{"formula": "ruthenium (Ru)", "sg": "P63/mmc", "case": "(0001) cleavage through a layer of substitutional Sn on Ru sites, Γ_Sn = 3.95 nm⁻² (1 per 4 primitive 2D cells), cell charge q = 0, cleaved between atomic planes spaced by 2.13 Å", "xc": "r²SCAN", "remark": "this method missed its lab check; r2SCAN probably overstates the clean faces' magnetism", "segregation energy per Sn atom from the bulk to the relaxed fracture surface (negative for an embrittler) [eV]": -2.29, "relative change in relaxed cleavage energy compared with the pristine crystal [%]": -25.2}